compound & system & functional & remark & transition-state energy relative to the isolated neutral dangling bond and gas-phase HF [eV] \\
\hline
SiO2 layer on Si0.5Ge0.5(001) strained to match silicon in-plane & Si dangling bond (backed by two Si and one Ge, a centre of the Pb family) near the interface, 0.9 Å into the Si0.5Ge0.5 from interface 1, total charge 0, reaction: Si• + HF → Si-F + H & LC-ωPBE & one path at one site in one model; the released atom ends up bonded, not free; an end point may not be fully relaxed; more than one step, with one saddle converged; not checked against measurements & 1.25 \\